Pb2Cd2SSe3 [R3m]
functional: SG4
average volume per atom: 31.5 Å³ per atom

BeAs2 [C2/c]
functional: DFT (PBEsol)
average volume per atom: 18.8 Å³ per atom

tungsten ditelluride (WTe<sub>2</sub>) [Cmce]
functional: r2SCAN+rVV10
average volume per atom: 26.0 Å³ per atom

F<sub>6</sub>PdSr [R-3m]
functional: r2SCAN meta-GGA
average volume per atom: 13.1 Å³ per atom